| crystal | space group | theory | atomic volume [Å³ per atom] |
|---|---|---|---|
| Hf3ZrN4 | Pmmm, no. 47 | AM05 | 11.5 |